Calculated properties

| compound | space group | method | remark | result |
|---|---|---|---|---|
| tetragonal BeAl$_2$Te$_4$ | I$\bar{4}$ | LAK | - | harmonic mean of the directional hole effective masses 0.369 m_0 |
| rhombohedral CsHF$_2$ (cesium bifluoride) | R$\bar{3}$m | vdW-DF | doubtful | harmonic mean of the directional hole effective masses 3.944 m_0 |
| rhombohedral CdIn$_2$SiO$_6$ | R$\bar{3}$ | PBEsol+D3 | - | harmonic mean of the directional hole effective masses 1.681 m_0 |
| orthorhombic Lu$_3$NbO$_7$ | Cmcm | PBEsol | - | harmonic mean of the directional hole effective masses 3.413 m_0; isotropic shear modulus μ (Hill approximation) 89.55 GPa; E$_{VRH}$ 225.6 GPa; Poisson's ratio (Voigt–Reuss–Hill average) 0.260; longitudinal wave velocity of the polycrystalline aggregate 5.553 km/s |
| Rb2PoI6 | I4/m | SG4 | doubtful | harmonic mean of the directional hole effective masses 1.088 m_0 |
| monoclinic Ca$_4$Mg$_2$SSe$_5$ | C2/m | LDA | - | harmonic mean of the directional hole effective masses 0.402 m_0; energy of mixing ΔE$_{mix}$ (reference states: Mg$_6$SSe$_5$ and Ca$_6$SSe$_5$, both in space group C2/m) 26.27 meV/atom |
| tetragonal Ba$_4$PbO$_5$ | I4 | PBEsol | doubtful | harmonic mean of the directional hole effective masses 1.204 m_0 |
| rhombohedral Sc$_6$YInO$_{12}$ | R$\bar{3}$ | LMBJ | - | harmonic mean of the directional hole effective masses 2.748 m_0 |
| orthorhombic Cs$_2$TaNbO$_6$ | Amm2 | SOGGA | - | harmonic mean of the directional hole effective masses 1.834 m_0 |
| rhombohedral Cd$_3$HgS$_3$Te | R3m | r2SCAN+rVV10 | - | harmonic mean of the directional hole effective masses 0.238 m_0 |
| monoclinic Sr$_2$Ca$_2$Mg$_2$SbAsP$_2$ | Cm | r2SCAN | - | harmonic mean of the directional hole effective masses 0.353 m_0; maximum phonon frequency at Γ (simulation cell) 304.8 cm⁻¹; energy of mixing ΔE$_{mix}$ (reference states: Sr$_2$Ca$_2$Mg$_2$AsP$_3$ and Sr$_2$Ca$_2$Mg$_2$Sb$_3$As, both in space group Cm) 12.54 meV/atom |
| monoclinic CsRbK$_2$Cl$_4$ | P2/m | BEEF-vdW | doubtful | harmonic mean of the directional hole effective masses 2.201 m_0 |
| Sc2Al3AgSe8 | Imm2 | PBEsol | doubtful: the gap is so narrow that the bands may be inverted | harmonic mean of the directional hole effective masses 0.378 m_0 |
| trigonal Zr$_3$PtS$_4$Se$_4$ | P3m1 | HSE06+D3(BJ) | - | harmonic mean of the directional hole effective masses 0.548 m_0 |
| tetragonal K$_2$ZnO$_2$ | I4/mmm | PBEsol | doubtful: two programs disagree under PBEsol | harmonic mean of the directional hole effective masses 2.393 m_0 |
| CaMg2Sb2O8 | P-3 | r2SCAN+rVV10 | doubtful | harmonic mean of the directional hole effective masses 5.399 m_0 |